First-principles data

* amorphous ternary oxide containing indium and gallium in a mole ratio of 1 to 1, O atom (neighbours In at 2.15 Å (which has 5 O), In at 2.15 Å (6 O), In at 2.15 Å (5 O)), sample 6, generated by quenching, no defect introduced, smeared by 1 eV, energy axis anchored to the peak position measured for ZnO: r2SCAN with half a core hole (remark: such values missed their lab check; a learned potential made the glass) onset of the O K-edge absorption (where the cross-section reaches 0.25 Mb) 531.50 eV, centroid of the O K-edge absorption (over 528 to 548 eV) 537.99 eV, peak energy of the O K-edge absorption (1st of 3 peaks) 533.4 eV, peak energy of the O K-edge absorption (2nd of 3 peaks) 536.3 eV, peak energy of the O K-edge absorption (3rd of 3 peaks) 538.5 eV